At the PBE0-D3(BJ) level, gaseous SeBr2 shows a dipole moment of 0.64 D, a highest occupied molecular orbital (HOMO) energy of -6.85 eV, a calculated HOMO/LUMO gap, ΔE_H-L of 3.82 eV, a zero point energy of 4.3 kJ/mol, a S° at T = 298 K of 317 J/(mol K) and a harmonic IR peak position of the most intense band of 306 cm-1.
According to ωB97M-V without VV10//ωB97X-D3(BJ), gaseous Ga(NEt2)2 (name: bis(diethylamido)gallium) has a dipole moment of 0.12 D.
According to scalar-relativistic r2SCAN, an isolated system of one neutral nitrogen atom and one neutral rhodium atom (lowest electronic state found, positive when Rh carries the partial positive charge) has a net electric dipole at a pair distance of 1 Å of -3.64 D, a net electric dipole at a pair distance of 1.1 Å of -2.74 D, a net electric dipole at a pair distance of 1.2 Å of -1.80 D, a net electric dipole at a pair distance of 1.3 Å of -0.86 D, a net electric dipole at a pair distance of 1.4 Å of 0.99 D and a net electric dipole at a pair distance of 1.5 Å of 1.63 D.
At the scalar-relativistic r2SCAN level, an isolated system of one neutral scandium atom and one neutral titanium atom (lowest electronic state found, positive when Ti carries the partial positive charge) shows a net electric dipole at a pair distance of 1.8 Å of -1.53 D and a net electric dipole at a pair distance of 2 Å of 0.31 D.
At the ωB97X-D3(BJ) level, gaseous MoH2(OSi(NH2)3)Cp shows a dipole moment of 0.77 D.
At the ωB97M-V without VV10//ωB97X-D3(BJ) level, gaseous GaCl2(OPh) (name: dichloro(phenoxo)gallium) shows a dipole moment of 1.04 D.
According to scalar-relativistic r2SCAN, an isolated system of one neutral copper atom and one neutral lutetium atom (lowest electronic state found, positive when Lu carries the partial positive charge) has a net electric dipole at a pair distance of 0.35 Å of -0.73 D, a net electric dipole at a pair distance of 0.4 Å of 1.11 D, a net electric dipole at a pair distance of 0.45 Å of 1.81 D, a net electric dipole at a pair distance of 0.5 Å of 1.32 D, a net electric dipole at a pair distance of 0.6 Å of 3.09 D and a net electric dipole at a pair distance of 0.7 Å of 4.47 D.
According to scalar-relativistic r2SCAN, an isolated system of one neutral phosphorus atom and one neutral lutetium atom (lowest electronic state found, positive when Lu carries the partial positive charge) has a net electric dipole at a pair distance of 1.2 Å of 1.89 D, a net electric dipole at a pair distance of 1.3 Å of 0.47 D, a net electric dipole at a pair distance of 1.4 Å of -0.17 D, a net electric dipole at a pair distance of 1.5 Å of 0.42 D, a net electric dipole at a pair distance of 1.6 Å of 1.43 D and a net electric dipole at a pair distance of 1.8 Å of 3.53 D.
According to ωB97M-V without VV10//ωB97X-D3(BJ), gaseous MoH(CO)3 (name: tricarbonylhydridomolybdenum) has a dipole moment of 3.19 D.
At the scalar-relativistic r2SCAN level, an isolated pair of neutral Mo and Cd atoms (lowest electronic state found, positive if the Cd end is positive) shows a net electric dipole at a pair distance of 1.4 Å of -1.20 D, a net electric dipole at a pair distance of 1.5 Å of -2.38 D, a net electric dipole at a pair distance of 1.6 Å of -2.33 D, a net electric dipole at a pair distance of 1.8 Å of -0.11 D, a net electric dipole at a pair distance of 2 Å of -0.30 D and a net electric dipole at a pair distance of 2.2 Å of -0.37 D.
At the PBE0-D3(BJ) level, gaseous GaH2(NHMe) shows a dipole moment of 0.89 D, a highest occupied molecular orbital (HOMO) energy of -6.75 eV, a calculated HOMO/LUMO gap, ΔE_H-L of 5.92 eV, a zero point energy of 177.9 kJ/mol, a S° at T = 298 K of 303 J/(mol K) and a harmonic IR peak position of the most intense band of 2012 cm-1.
At the ωB97M-V without VV10//ωB97X-D3(BJ) level, gaseous InH3(C2H4) (name: (ethylene)trihydridoindium) shows a dipole moment of 2.30 D.